Sm8Si4O14Te5Se [#141] | GGA-PBEsol | energy to lift an f electron into the empty bands, in the Hubbard-I limit: 7.2 eV
CeCaP2 [#141] | GGA-PBEsol | energy to lift an f electron into the empty bands, in the Hubbard-I limit: 0.8 eV